Within HSE06 hybrid DFT, AuCu2Mg [I-4m2] is found to have a computed band gap E<sub>g</sub> of 0.00 eV.
Within HSE06 hybrid DFT, Nb5Ru [P4/mmm] is found to have a computed band gap E<sub>g</sub> of 0.00 eV.
Within rVV10, ordered VSe<sub>0.75</sub>S<sub>1.25</sub> [No. 8] is found to have a computed band gap E<sub>g</sub> of 0.00 eV.
Within DSH, SrCdBiF [No. 129] is found to have a computed band gap E<sub>g</sub> of 1.08 eV.
Within HSE06 hybrid DFT, LaTi<sub>2</sub>Zn [No. 99] is found to have a computed band gap E<sub>g</sub> of 0.00 eV.
Within DFT (PBEsol), TiSiC<sub>2</sub> [No. 160] (ε = +1% along [0001], all other strain components zero) is found to have a computed band gap E<sub>g</sub> of 1.20 eV.
Mg<sub>4</sub>LaCd [No. 123] was studied in AM05+SOC, where its computed band gap E<sub>g</sub> equals 0.00 eV.
Within HSE06 hybrid DFT, ScAl3N4 [P3m1] (-3% biaxial strain in the (0001) plane) is found to have a computed band gap E<sub>g</sub> of 4.09 eV.